Calculated properties

Crystal  System  Functional  Remark  Result
thermal ALD of Ni2Al3 on Al-terminated Ni2Al3(10-11) from Ni(CH2CHCH2)Cp, then Al(N(CH3)2)3, then H2  doses: 10 Pa for 2 s then 100 Pa for 10 s then 100 Pa for 10 s, with 5 s purges  a mean-field microkinetic model on optB88-vdW//rev-vdW-DF2 (worse than guessing on published processes)  this model missed its lab check; growth from the precursor alone may be false; the model has no sink for the precursor's carbon, so any that stays limits growth; no growth of Ni2Al3, with solid AlN favoured; that may be false, as this functional puts deposition too far uphill  net Al growth per cycle (100 °C) 0.00 atoms/nm²; net Ni growth per cycle (100 °C) 0.00 atoms/nm²
thermal ALD of CuAl2 on Al/Cu-terminated θ-CuAl2(101) from Cu(acac)2, then AlI3, then H2  doses: 10 Pa for 2 s then 100 Pa for 10 s then 100 Pa for 10 s, with 5 s purges, acac: acetylacetonate  a mean-field microkinetic model on optB88-vdW//rev-vdW-DF2 (worse than guessing on published processes)  this model missed its lab check; growth from the precursor alone may be false; the precursor already loosens a ligand as it lands; the model has no sink for the precursor's carbon, so any that stays limits growth; saturation is unsure, as dense layers rebuild the surface; no growth of CuAl2, with solid C favoured; that may be false, as this functional puts deposition too far uphill; not yet steady  net Al growth per cycle (200 °C) -0.030 atoms/nm²; net Cu growth per cycle (200 °C) 0.00 atoms/nm²; net Al growth per cycle (300 °C) 0.00 atoms/nm²; net Cu growth per cycle (300 °C) 0.0088 atoms/nm²
thermal ALD of CuAl on Al/Cu-terminated η2-CuAl(001) (axes b < c < a) from [CuI]3, then Al(N(CH3)2)3, then H2  doses: 10 Pa for 2 s then 100 Pa for 10 s then 100 Pa for 10 s, with 5 s purges  a mean-field microkinetic model on rev-vdW-DF2 (worse than guessing on published processes)  this model missed its lab check; growth may be false or begin too cold, as the functionals may put it too far downhill; growth from the precursor alone may be false; by-products leave only because the model's crowding weakens their binding; unlimited, CVD-like growth from an endless supply of gas, off the film's composition, with solid C favoured; the co-reactant alone keeps depositing its own metal  net Al growth per cycle (200 °C) 1000 atoms/nm²; net Cu growth per cycle (200 °C) 80 atoms/nm²; net Al growth per cycle (400 °C) 5.6e+06 atoms/nm²; net Cu growth per cycle (400 °C) 110000 atoms/nm²
thermal ALD of NiAl on Al-terminated NiAl(100) from Ni(iPr-amd)2, then Al(CH3CH(CH2)CH3)3  doses: 10 Pa for 2 s then 100 Pa for 10 s, with 5 s purges, iPr-amd: N,N'-diisopropylacetamidinate  a mean-field microkinetic model on RPBE//rev-vdW-DF2 (worse than guessing on published processes)  this model missed its lab check; the model has no sink for the precursor's carbon, so any that stays limits growth; no growth of NiAl; that may be false, as this functional puts deposition too far uphill; the co-reactant alone keeps depositing its own metal; not yet steady  net Al growth per cycle (400 °C) 0.15 atoms/nm²; net Ni growth per cycle (400 °C) 0.00 atoms/nm²
thermal ALD of ZrAl3 on Al-terminated D023-ZrAl3(110) from Zr(N(CH3)2)3Cp, then Al(C2H5)3  doses: 10 Pa for 2 s then 100 Pa for 10 s, with 5 s purges  a mean-field microkinetic model on RPBE//rev-vdW-DF2 (worse than guessing on published processes)  this model missed its lab check; the model has no sink for the precursor's carbon, so any that stays limits growth; no growth of ZrAl3, with solid ZrC favoured; that may be false, as this functional puts deposition too far uphill  net Al growth per cycle (100 °C) 0.00 atoms/nm²; net Zr growth per cycle (100 °C) 0.00 atoms/nm²
thermal ALD of IrAl on Al/Ir-terminated IrAl(110) from Ir(Me-amd)(CO)2, then Al(C2H5)3  doses: 10 Pa for 2 s then 100 Pa for 10 s, with 5 s purges, Me-amd: N,N'-dimethylacetamidinate  a mean-field microkinetic model on optB88-vdW//rev-vdW-DF2 (worse than guessing on published processes)  this model missed its lab check; growth from the precursor alone may be false; the precursor already loosens a ligand as it lands; the model has no sink for the precursor's carbon, so any that stays limits growth; no growth of IrAl; that may be false, as this functional puts deposition too far uphill  net Al growth per cycle (100 °C) 0.00 atoms/nm²; net Ir growth per cycle (100 °C) 0.070 atoms/nm²